Calculated properties

| compound | space group | method | remark | lowest plasmon energy for the most conductive or the average polarisation [eV] |
|---|---|---|---|---|
| Sc2CuGa3 | Pmm2 | r2SCAN, for the best-conducting or the mean polarisation | above a zero of ε1 at 2.66 eV that is too damped to count | 14.41 |